Computed values

compound & symmetry & case & method & remark & result \\
\hline
Zn2SnO4 & P4122 & B on Sn's site & DD-RSH-CAM & - & distance from the B atom to its nearest neighbour, O (charge +3) 1.36 Å; displacement of the B atom from the lattice site (charge +3) 1.26 Å; distance from the B atom to its nearest neighbour, O (charge +2) 1.45 Å; displacement of the B atom from the lattice site (charge +2) 0.74 Å; distance from the B atom to its nearest neighbour, O (charge 0) 1.37 Å; displacement of the B atom from the lattice site (charge 0) 1.10 Å \\
ruthenium metal (Ru) & P6$_3$/mmc & random substitution of ruthenium by tantalum, 6.2 per 100 lattice sites & DFT (PBEsol) & - & shortest distance from Ta to the nearest Ta 2.81 Å; shortest distance from Ta to the nearest Ru 2.55 Å; shortest distance from Ru to the nearest Ru 2.58 Å \\
dimerized Si(100)-(2×1) slab with one Si–NH$_2$ and one Si–H bond per dimer (all Si–NH$_2$ on the same side of the row) & - & band of the N-C stretch of CH2 bonded to C and N (mixed with the C-C stretch of CH3 bonded to C; wag of NH2 bonded to Hf and Si; the lower in wavenumber of 2 such; one mode per cell) at the reacting site after the step N-H* + Hf(NEtMe)4 → N-Hf(NEtMe)3* + HNEtMe, 1.2 nm² cell & rev-vdW-DF2 & not checked against measurements; the product may have lower forms & infrared intensity (per cell, field normal to the surface) 0.5 km/mol \\
hydrolytic cleavage of the Si–N bond of SiF$_2$-NH in the cyclic silicon nitride cluster SiF$_2$NH(SiH$_2$NH)$_3$ by aqueous acid (H$_3$O⁺) & - & 3 further explicit waters, etchant at 1 mol/L, associative path & LC-ωPBE-D3(BJ)/SMD//B3LYP-D4 & this method missed its lab check; in ωB97M-V/SMD it lies below a neighboring minimum, so is no barrier from that side & Gibbs energy of the second transition state relative to the separated reactants (H transfer, 25 °C) 14.2 kJ/mol \\
vacancy on the Si site near the interface of the HfO$_2$/SiO$_2$ layers on Si(110) & - & 2.7 Å into the Si from interface 4, the lower (110) face of Si against SiO2, at a site bonded to 4 Si & hybrid DFT (HSE06) & one site in one model; this method missed its lab check & isotropic Si-29 hyperfine coupling of the atom with the most spin (charge state +1) -244.3 MHz \\
gas-phase reaction Ru(cyclo[CHCHCHCHN])(EtCp) + Si(NH2)4 → Ru(cyclo[CHCHCHCHN])(NH2) + Si(NH2)3(cyclo[C(CH2CH3)CHCHCHCH]) & - & second reactant: a molecular model of an amino group; surface modeled: silicon nitride & transition-state theory with Eckart tunneling on ωB97M-V//ωB97X-D3(BJ) & not checked against measurements & log10 of the reaction probability per collision (100 °C, high-pressure limit) -48.2; log10 of the reaction probability per collision (200 °C, high-pressure limit) -37.8; log10 of the reaction probability per collision (300 °C, high-pressure limit) -32.1; log10 of the reaction probability per collision (400 °C, high-pressure limit) -28.3 \\
Ga dangling bond back-bonded to three N atoms near the interface of SiO$_2$ on the polar faces of Al$_{0.25}$Ga$_{0.75}$N & - & 0.6 Å into the Al0.25Ga0.75N from interface 1, the metal face, (0001), of Al0.25Ga0.75N against SiO2, total charge 0, reaction: among the atoms of Ga-Cl + H2O, a step that breaks Al-Cl and forms Al-O & RPBE + transition-state theory with a kT/h prefactor & one path at one site in one model; a more direct path may be much lower; may include a change elsewhere in the stack; not checked against measurements & log10 of the reverse rate per second (at 125 °C) -8.6; log10 of the reverse rate per second (at 400 °C) 0.4 \\
monoclinic zirconium dioxide & P2$_1$/c & Ge$_{Zr}$-F$_{O}$ pair, in its lowest form at each charge & DFT (r2SCAN) & not checked against measurements & relaxation volume (charge -1, Fermi level at the valence band top) 9.2 Å³; relaxation volume (charge -1, Fermi level at the conduction band bottom) 9.1 Å³; slope of the formation energy with tensile biaxial strain in the (001) plane (charge -1, Fermi level at the valence band top) -85 meV/%; slope of the formation energy with tensile strain under uniaxial stress along [100] (charge -1, Fermi level at the valence band top) -82 meV/% \\
aqueous-phase deprotonation step [Ag(C$_3$H$_3$O$_4$)(H$_2$O)$_2$] → [Ag(C$_3$H$_2$O$_4$)(H$_2$O)$_2$]⁻ + H⁺ & - & ligand, in any protonation state: malonate & PBE0-D3(BJ)/SMD//B3LYP-D4 with no outer waters and a literature proton hydration energy & the same calculation in ωB97M-V/SMD missed its lab check; the method's mean absolute error on like measurements is 4.1 log units & pKa at 25 °C 10.6 \\
α-cristobalite SiO2(101) with 4.9 single silanols per nm² & - & N atom (in C8H17FeN2; bonded to 2 C and Fe; accepting an H bond from O; one of 2 alike) of the adsorbed product of the step O-H* + Fe(iPr-amd)2 → O-Fe(iPr-amd)* + HiPr-amd (iPr-amd = N,N'-diisopropylacetamidinato), coverage 0.61 per nm² & r2SCAN+rVV10 & the product may have lower forms & shortest bond length N-C 1.34 Å; longest bond length N-C 1.47 Å; bond length N-Fe 2.13 Å; hydrogen-bond length from H to its acceptor (accepted from O) 1.79 Å; height above the adsorbate-free surface's top heavy atom 1.5 Å \\
gallium zinc oxide (amorphous, 1 Ga per 5 Zn) & - & O atom (bonded to 1 Ga and 3 Zn; 3.08 Å from the defect) at an O vacancy (charge 0; the missing O was bonded to 4 Zn; nearest metals Zn at 1.5 Å, Zn at 1.7 Å, Zn at 2.4 Å, Zn at 2.9 Å and Zn at 3.0 Å) & DFT (r2SCAN) & such values missed their lab check; a learned potential made the glass; includes a lasting rearrangement of the glass & quadrupole coupling C_Q of ¹⁷O -3.08 MHz; field-gradient asymmetry η 0.77 \\
GaN(0001), with NH2 on three in four of the top Ga atoms and NH3 on the rest & - & etch step *Ga + *NH2 + HF(g) + H2O(g) → *Ga-F + H2O(g) + NH3(g) (HF turning NH2 into NH3, with H2O as the proton's relay), 1.05 nm² cell & rev-vdW-DF2//r2SCAN+rVV10 & not checked against measurements; the polar slab has an unscreened field & co-adsorption energy of both molecules before reaction (negative if bound) -0.95 eV; reaction energy (from the separated reactants to the separated products) -1.25 eV; reaction energy (from the separated reactants to the adsorbed products, before desorption) 0.02 eV \\
cubic indium(III) oxide & - & N$_{i}$ center, net spin 0 μB at charge +3 and 1 μB at charge +2 & DD-r2SCAN & the host also self-traps holes; such values missed their lab check & vertical photoionization energy (hole release from charge +3) 2.85 eV \\
bare (0001) face of beta-Si$_3$N$_4$ & - & C atom (bonded to O and 2 C, and to N of the surface; one of 2 alike) of intact adsorbed hexafluoroacetylacetone (enol), coverage 0.67 per nm² & PBEsol ΔSCF on r2SCAN+rVV10 geometries & not checked against measurements; the surface is metastable, as it has a lower form; at best metastable, as a reacted form is lower & core-level C 1s binding-energy shift (relative to C bonded to O and 2 C in gaseous Hhfac, a mean over 2 such atoms) -0.29 eV \\
titanium mononitride (TiN) & Fm$\bar{3}$m & Sb diffusion by exchange with a vacancy, on N's site, paired with a vacancy of N & DFT (r2SCAN) & - & Bader charge of Sb (in the lowest state) -0.99 e; magnetic moment of Sb (in the lowest state) 0 μB; relaxation volume (in the lowest state) 22.6 Å³; shortest Sb-Ti distance (in the lowest state) 2.37 Å; shortest Sb-N distance (in the lowest state) 2.94 Å \\
RuCl₂(CO)₃ adsorbed on Al-terminated RuAl(100) precovered with 13.0 H per nm² & - & surface cell area 1.07 nm² & RPBE//rev-vdW-DF2 & the same calculation in rev-vdW-DF2 missed its lab check on clean surfaces; the layer rearranges into a higher form than its reference, and a lower one may exist; it may split as it lands & adsorption energy (negative if bound) -2.98 eV \\